When substitutional calcium on the aluminum site paired with substitutional carbon on the nitrogen site (Ca_Al–C_N) in wurtzite AlN (charge -1, spin 1/2, about C3v symmetry, nucleus: Ca with 3 N at 2.19 to 2.20 Å and 1 C at 2.25 Å, part of the defect, 2.25 Å from the atom with the most spin) is calculated with DD-PBE0 on HSE06 geometries (remark: the isotropic part lacks core polarization), the A_iso(⁴³Ca) is -61.6 MHz and the anisotropic ⁴³Ca hyperfine constant b (A∥ = a + 2b) is -8.20 MHz.
We ran DD-PBE0 on HSE06 geometries on substitutional phosphorus on the nitrogen site paired with substitutional calcium on the gallium site (P_N–Ca_Ga) in wurtzite GaN (charge 0, spin 1/2, about C3v symmetry, nucleus: Ca with 4 N at 2.18 to 2.58 Å and 1 P at 2.61 Å, part of the defect, 2.61 Å from the atom with the most spin) (remark: the isotropic part lacks core polarization) and found that its A_iso(⁴³Ca) is -18.8 MHz and its anisotropic ⁴³Ca hyperfine constant b (A∥ = a + 2b) is -5.62 MHz.